First-principles data

Within r2SCAN+rVV10, Pb2SnCl6 (#189) is found to have a computed bandgap of 2.50 eV. 2H-copper aluminum dioxide was studied in DD-r2SCANH with spin-orbit coupling, where its computed bandgap equals 3.96 eV. Within G0W0 with spin-orbit coupling, Li2SnGeO4 (#5) is found to have a computed bandgap of 4.34 eV. Within GW (G0W0 from r2SCAN), Ac2Ge3O9 (#197) is found to have a computed bandgap of 3.79 eV. Within r2SCAN+rVV10, Li2RaBi2 (#129) is found to have a computed bandgap of 0.00 eV. Within HSE06 hybrid DFT, La2Be2GeO7 (#113) is found to have a computed bandgap of 5.95 eV. Na3PaTe4 (#65) was studied in HSE06 with spin-orbit coupling, where its computed bandgap equals 1.36 eV. Within HSE06 hybrid DFT, Rb3TaO4 (#8) is found to have a computed bandgap of 5.05 eV. Experimentally, CaO (Fm-3m) has a band gap of 7.0 eV (NaCl type, approximate value). rock-salt burnt lime (#225) was studied in evGW0, where its computed bandgap equals 6.81 eV. Li2MgSnTe4 (#10) was studied in HSE06 hybrid DFT, where its computed bandgap equals 0.00 eV. KNa4H4F (#87) (start: r²SCAN) was studied in GW (G0W0 from r2SCAN), where its computed bandgap equals 6.97 eV. Within r2SCAN+rVV10, SrSb3 (#221) is found to have a computed bandgap of 0.00 eV.